Calculations on Rb2NaMnF6 in I4/mmm (start: r²SCAN) with spin-polarised G₀W₀@r2SCAN (with r2SCAN+U's spin-orbit coupling added) yield a r2SCAN+G0W0 band gap with SOC of 4.84 eV, a CBM spin splitting (G0W0+SOC, r²SCAN starting point) of 1.68 eV and an energy of the lowest unoccupied d level above the conduction band minimum (G0W0 on r2SCAN, with SOC) of 0.00 eV. Calculations on Sc5Sb4Te in C2/m with r2SCAN+rVV10 yield a bulk modulus K of 72 GPa. Calculations on CuIn₅S₈ (001) in No. 111 with r²SCAN yield an IP of 6.2 eV. With derived from AMSET without the carriers' screening of phonons (r2SCAN's bands fitted to HSE06's, with spin-orbit coupling), and from the phonons' Boltzmann equation (r2SCAN+U), we obtain for Li₂O₄W in No. 227 (temperature: 300) a dimensionless figure of merit at 600 K, optimised over electron concentration, with the phonon thermal conductivity scaled from 300 K of 0.1024. With r2SCANh, we obtain for Bi₂O₅Sr₂ in No. 11 a magnetic moment per atom of 0.0 μB per atom. Calculations on Sc4NiRh in I422 with r²SCAN yield a magnetic moment per atom of 0.2 μB per atom. Calculations on Co₅Fe₂Ge in No. 55 with r2SCAN, with independent particles yield an extinction coefficient k of the film at 248 nm of 1.98 and a thin-film refractive index (n) at λ = 248 nm of 1.51. Calculations on RuZn in No. 129 with r²SCAN yield a magnetic moment per atom of 0.0 μB per atom. Calculations on CsPtTl4 in Pmma with r²SCAN yield a ρ of 9.92 g/cm^3, an energy relative to competing phases of -4 meV atom⁻¹, an E_coh per atom of 2.63 eV atom⁻¹ and a N(E_F) of 0.42 per eV per atom. With r²SCAN, we obtain for HgS in No. 186 a shear modulus of elasticity of 15 GPa and an elastic modulus (E) of 40 GPa. With r²SCAN, we obtain for Dy₂Tb₃Te₆ in No. 12 an electrical resistivity at 300 K of 41 uOhm cm. With r²SCAN, we obtain for Eu2SiS4 in P21/m a ρ of 4.63 g/cm^3, an energy relative to competing phases of -26 meV atom⁻¹ and an E_coh per atom of 4.75 eV atom⁻¹. In experiments on Eu2SiS4 (P21/m), the density is 4.563 g/cm³ (monoclinic, 100 K, calculated from X-ray cell). With r²SCAN, we obtain for CuTe₄V₂ in No. 6 a hyperbolic window width ΔE of 0.00 eV, a CIELAB chroma of 4, a lightness index L* of 66, an a* of 3, a b* value of -2 and a minimum plasma energy over polarizations of 1.81 eV. With r2SCAN's bands fitted to HSE06's (with spin-orbit coupling), we obtain for BiLi₅S₄ in No. 10 (temperature: 900, bands: hse06, carriers: electrons, doping: 19) a HSE06+SOC band gap of the bands used of 2.22 eV. Calculations on HfMoZn₄ in No. 216 with r²SCAN yield a shear modulus of elasticity of 93 GPa and an elastic modulus (E) of 232 GPa. With r²SCAN, we obtain for CaCu3Ga2 in Cmmm a hyperbolic window width ΔE of 0.00 eV, a CIELAB chroma of 8, a lightness index L* of 81.1, an a* of 2, a b* value of 8 and a minimum plasma energy over polarizations of 5.53 eV. With DD-r2SCANH with spin-orbit coupling, we obtain for In₂O₆SnZn in No. 146 a DD-r²SCANH E_g(min. direct) − E_g(fundamental) of 0.03 eV. Calculations on AlGeO3 in P-31m with evGW0 from r2SCAN yield a lowest direct quasiparticle bandgap at the evGW₀ level of 6.49 eV. Calculations on Ge₂RhY (105) in No. 71 with r²SCAN yield an electron work function of 4.1 eV. With r²SCAN, we obtain for Tc₃Ti₂ in No. 139 a ρ of 8.78 g/cm^3, an energy relative to competing phases of -22 meV atom⁻¹, an E_coh per atom of 6.13 eV atom⁻¹ and a N(E_F) of 0.41 per eV per atom. With the bands' velocities (r2SCAN, with PBEsol's spin-orbit correction), we obtain for Ta2N in P-31m a plasma energy ħω_p calculated with r2SCAN, including any SOC shift of 3.88 eV. Calculations on ordered MgTe₀.₅Se₀.₅ in No. 160 with perturbation theory (r2SCAN) yield an ion-clamped dielectric constant passed to AMSET of 4.7. With r²SCAN, we obtain for Se₄Y₃ in No. 65 a magnetic moment per atom of 0.0 μB per atom. Calculations on AsC₂Th₂ in No. 12 (spin-orbit: if heavy) with the Boltzmann equation for a metal (on r2SCAN's electron-phonon coupling, with PBEsol's spin-orbit correction) yield a r2SCAN electron-phonon resistivity at 300 K, SOC-corrected where applicable of 38.34 uOhm cm, a r2SCAN electron-phonon resistivity at 300 K in the lowest-resistivity direction, including any SOC correction of 18.67 uOhm cm, a resistivity along the most resistive direction divided by that along the least resistive (r²SCAN, any spin-orbit correction included) of 13.10, an electron MFP at 300 K (r²SCAN, incl. SOC correction if any) of 5.7 nm, a τ_Drude (300 K, r2SCAN, SOC-corrected where applicable) of 9.6 fs and an electrical resistivity of a square nanowire 8 nm wide at 300 K (r2SCAN, with any SOC correction) of 26.6 uOhm cm.